Calculated properties

Au2SnBi (space group #187)
functional: PBEsol
B0: 90 GPa

Ti6Sn2Pt (space group P-62m)
functional: PET-OMat-S (machine-learned potential)
B0: 118 GPa

TiNiAl6 (space group #12)
functional: PET-OMat-S (machine-learned potential)
B0: 104 GPa

Zr5In (space group #65)
functional: PBEsol
B0: 102 GPa